Calculated properties

Compound & Symmetry & Functional & DOS near EF (about ±0.2 eV) [states/eV per atom] \\
\hline
Ta₃Pt₃Cu₄ & P3m1 & r2SCAN & 0.513 \\